Simulation summary

In5GaAlP7 (R3m, rhombohedral), +2.4% biaxial strain in the (0001) plane; r2SCAN meta-GGA; me* 0.12 m_0
selenium(VI) oxide (P-42_1c, tetragonal); LAK; me* 0.61 m_0
O1-nickel(IV) oxide (P-3m1, trigonal), +1.6% uniaxial strain along [1-100]; r2SCAN+rVV10 (remark: doubtful); me* 0.76 m_0
As2S3 (Pnma); DFT-LDA; me* 0.35 m_0
calcium acetylide (I4/mmm, tetragonal), -2.4% biaxial strain in the (110) plane; DFT (PBEsol) (remark: doubtful); me* 0.40 m_0
AcCd2BiO6 (R3), -1.2% biaxial strain in the (0001) plane; mBJ; me* 0.44 m_0
(benzene)tricarbonylchromium (P2_1/m, monoclinic), at 3 GPa; HSE06+D3; me* 2.01 m_0
CO2 (Pa-3), +3% uniaxial strain along [110], other dimensions held; HLE17; me* 0.82 m_0
TiSn2S5Se (Cm, monoclinic); r2SCAN+D3(BJ); me* 1.08 m_0
C6H11NSe5 (P1); rVV10 (remark: doubtful); me* 1.78 m_0
NaLiZnS2 (P3m1, trigonal), +1.5% biaxial strain in the (0001) plane; BLYP+D3; me* 0.20 m_0
BaCaTi2O6 (Amm2, orthorhombic), -1.5% biaxial strain in the (010) plane; r2SCAN meta-GGA; me* 0.68 m_0
MgHgSn2Sb4 (I-4, tetragonal); HISS; me* 0.03 m_0
RbYO2 (R-3m, rhombohedral), +1.12% shear strain between [11-20] and [1-100]; DFT (PBEsol) (remark: doubtful); me* 0.58 m_0
Ba2TlPCl2 (P-6m2); DFT (PBEsol); me* 0.37 m_0
C10CdMn2O10 (P-1, triclinic); r2SCAN+rVV10 (remark: doubtful); me* 3.52 m_0
SrTaBiO6 (P312); HSE06 hybrid DFT; me* 0.51 m_0
Ca2LuSbO6 (C2/m, monoclinic); r2SCAN meta-GGA; me* 0.42 m_0
CaCdOS (P63mc), +1% uniaxial strain along [0001]; TASK; me* 0.36 m_0
In2PbS5 (P1, triclinic), on the lattice of In2SnS5; DFT (PBEsol); me* 0.21 m_0
cotunnite (lead dichloride), +0.75% shear strain between [010] and [100]; HSE06 hybrid DFT; me* 0.91 m_0
C5H8NO3PTe (P2_1/c, monoclinic); rVV10 (remark: doubtful); me* 8.93 m_0
In3Se2S (P3m1, trigonal); rev-vdW-DF2 (remark: doubtful: the gap is so narrow that the bands may be inverted); me* 0.07 m_0
C20H10N2 (P-1, triclinic), at 6 GPa; PBEsol+D3; me* 2.30 m_0